MgIn2S4 in Fd-3m | GGA-PBEsol | ρ_calc: 4.079 g/cc | average nearest-neighbor distance: 2.507 Å | lattice parameter a: 10.76 Å | average Mg-site bond length (4 nearest neighbors): 2.464 Å [experiment: density = 4.132 g/cm³ (spinel, X-ray density), a = 10.687 Å (spinel)]